First-principles data

| formula | space group | system | theory | result |
|---|---|---|---|---|
| HfSeS | P2/m | - | HSE03 | calculated band gap 0.92 eV |
| hexagonal SSe₂Zn₃ | #186 | - | PBE | lattice constant a 3.982 Å; lattice constant c 19.62 Å |
| monoclinic scandium(III) sulfide | #12 | (010) slab, 5.5 Å film | PBEsol | ionization potential 5.28 eV |
| tetragonal NbO₃Sr | #127 | - | PBE | calculated band gap 0.00 eV |